Calculations on W₂MoN₆ (C222) (external pressure of 0.5 GPa) with r²SCAN+D3(BJ) (remark: without LO-TO splitting) yield a top zone-centre optical mode of 1203 cm^-1.
Calculations on rubidium hexafluorotantalate(V) (Fm3̄m) with PET-MAD-S 1.6+D3(BJ) (machine-learned potential) yield an average volume per atom of 26 Å^3/atom.
Calculations on Nb₃HfC₄ (Pm3̄m) with WC (remark: doubtful: it includes the strain energy of another functional's geometry) yield a formation energy of -0.8 eV/atom.
Calculations on Sb₂S₂Te (R3̄m) with DD-r²SCANH yield a computed band gap of 1.0 eV.